DFT results

GeSi3 in P3m1 (+1.2% biaxial strain in the (0001) plane) was studied in GFN1-xTB (tight binding), where its electron effective mass equals 0.31 m_e.